According to DFT (r2SCAN), As4 Si11 (space group P4̄m2) has a density of 3.21 g/cm³ and a cohesive energy of 4.21 eV/atom.